Calculated properties

[DFT (r2SCAN)] Ca2RhIr2 (Immm): Vzz(Ir) = -17.6 ×10²¹ V/m², asymmetry parameter of the electric field gradient at Ir = 0.15, Ir NQCC (absolute value) = 348 MHz, highest ν_NQR(Ir) = 175 MHz
[GW (G0W0@r²SCAN)] Ba2La(CO3)3F (P21/m): calculated bandgap = 8.0 eV
[DFT (r2SCAN)] VCrCo2 (P4/mmm): spin-wave stiffness = 533 meV Å², Aex = 22 pJ/m
[r²SCAN+U] EuTl3 (P63/mmc): Curie–Weiss θ = -66 K
[DFT (r2SCAN)] Remeika phase Nd3Ir4Sn13 (Pm-3n): Vzz(Ir) = 4.43 ×10²¹ V/m², asymmetry parameter of the electric field gradient at Ir = 0.00, Ir NQCC (absolute value) = 87.4 MHz, highest ν_NQR(Ir) = 43.7 MHz
[r²SCAN with spin–orbit coupling] MnPtGeO6 (P-31c): magnetocrystalline anisotropy coefficient = 1.06 MJ/m³, magnetic anisotropy energy (MAE) = 0.58 meV per magnetic atom, anisotropy field = 6.6 T, magnetic hardness parameter √(K/(μ₀M_s²)) = 2.88, theoretical maximum energy product = 32 kJ/m³
[DFT (r2SCAN)] CoPt2Zn (Cmmm): asymmetry parameter of the electric field gradient at Co = 0.47, Vzz(Pt) = 17.4 ×10²¹ V/m², asymmetry parameter of the electric field gradient at Pt = 0.02
[r²SCAN+U] Ti3TaO8 (P2) (remark: has imaginary modes; without LO-TO splitting): highest phonon wavenumber at q = 0 (without LO–TO splitting) = 827 1/cm